DFT results

compound; system; method; remark; transition level above valence band of 4H-SiC (+2/0) [eV]; transition level below conduction band of 4H-SiC (+2/0) [eV]; transition level above valence band of amorphous SiO2 (+2/0) [eV]; transition level below conduction band of amorphous SiO2 (+2/0) [eV]; transition level above valence band of 4H-SiC (+1/0) [eV]; transition level below conduction band of 4H-SiC (+1/0) [eV]
V_O near the SiO2/polar-face 4H-SiC interface (model 3); a-SiO2, 0.8 Å from interface 1 with the Si-terminated (0001) face of 4H-SiC, 2-Si-bonded site; HSE06; "one site in one model; one charge is only metastable; this method missed its lab check"; -0.22; 3.36; 2.33; 5.15; -1.09; 4.22